1. orthorhombic NaTaO3 (space group Pnma): PBE0 (remark: without LO-TO splitting) maximum zone-center phonon frequency (no LO-TO splitting) 967 cm^-1
2. orthorhombic SrCaTl(013) (space group Pnma): r²SCAN electron work function 3.09 eV
3. monoclinic Y3GaSe2 (space group C2/m): r²SCAN cell volume per atom 24.8 Å³/atom
4. trigonal Sc9Cd3O2 (space group P-3m1): r²SCAN (remark: the magnetic order is undecided) net spin moment 0.13 μB/atom
5. orthorhombic Cs3NaS2 (space group Ibam): strained cells' stresses (r2SCAN+rVV10) longitudinal elastic modulus (AMSET input) 28 GPa
6. hexagonal Sc2RuZn3(21-30) (space group P63/mmc): r²SCAN electron work function 3.77 eV
7. triclinic BaGa2SiSe6 (space group P1): r²SCAN orientationally averaged coefficient of linear thermal expansion α_L at 300 K from fully quasiharmonic r²SCAN calculations 15.3 ×10⁻⁶ K⁻¹, absolute ratio of negative- to positive-Grüneisen mode contributions to thermal expansion at 300 K, calculated with r²SCAN 0.00 %
8. cubic Cd8Se7S (space group F-43m), temperature: 300, carriers: electrons, doping: 19: r2SCAN's bands with HSE06's correction to the gap (with spin-orbit coupling) bandgap calculated with spin–orbit coupling (SOC) 1.41 eV
9. orthorhombic LiSr3Tl (space group Cmcm): r2SCAN+rVV10 site magnetic moment (max.) 0.10 μ_B, magnetization 0.00 T, magnitude of the spin polarisation P at the Fermi energy 17 %
10. perovskite Ti3AlN: r²SCAN width of the spectral range with hyperbolic behavior 0.00 eV, chroma 6, L* value 78, CIE a* -6, b* 1, smallest eigenvalue of the plasma frequency tensor 2.14 eV
11. orthorhombic Ti2NiB2 (space group Cmmm): r2SCAN+rVV10 (remark: the magnetic order is undecided) net spin moment 0.00 μB/atom
12. orthorhombic ScSCl (space group Pmmn): r2SCAN+rVV10 mass density 2.71 g/cm^3, energy relative to competing phases -2 meV atom⁻¹, cohesive energy of the solid 5.22 eV atom⁻¹
13. tetragonal MgCdGe2P4 (space group I-4): r²SCAN mass density 3.79 g/cm^3, energy relative to competing phases 0 meV atom⁻¹, cohesive energy of the solid 3.30 eV atom⁻¹
14. trigonal SrMg5Sb4 (space group P-3m1), temperature: 300: Boltzmann equation in the hybrid HSE06 mean phonon thermal conductivity at 300 K from Boltzmann transport with the HSE06 hybrid functional 1.26 W/m-K, κ_L along the lowest-κ direction at 300 K (HSE06, BTE) 1.23 W/m-K, κ_ph anisotropy ratio (max/min, 300 K, HSE06-BTE) 1.06, average phonon linewidth-to-frequency ratio at 300 K from the Boltzmann transport equation with HSE06 4.94 %, proportion of lattice thermal conductivity due to interband phonon tunnelling at 300 K (Boltzmann transport, HSE06) 14.98 %
15. cubic Sc2MgHg(331) (space group Fm-3m): r2SCAN+rVV10 surface energy σ 1.37 J/m^2
16. zinc-blende CdTe (space group F-43m): derived from AMSET without the carriers' screening of phonons (r2SCAN's bands fitted to HSE06's, with spin-orbit coupling), and from the phonons' Boltzmann equation (r2SCAN+rVV10) dimensionless figure of merit at 600 K, optimised over electron concentration, with the phonon thermal conductivity scaled from 300 K 0.116